Formula & Space group & Case & Method & Result \\
\hline
Al$_3$Fe$_4$Mn & P4/mmm & uniaxially strained by -2% along [001] & DFT (PBEsol) & unit-cell edge length a 2.822 angstrom; c lattice constant 11.16 angstrom; calculated density 6.711 g/cm³; mean nearest-neighbor separation 2.416 angstrom; shortest bond length from Fe to its first coordination sphere 2.386 angstrom; d$_{max}$ from Fe to its first coordination shell 2.866 angstrom \\
Fe$_3$PdPt$_2$ & Imma & ferromagnetic & DFT (r2SCAN) & unit-cell edge length a 3.866 angstrom; lattice parameter b 7.428 angstrom; c lattice constant 11.57 angstrom; calculated density 13.28 g/cm³; mean nearest-neighbor separation 2.665 angstrom \\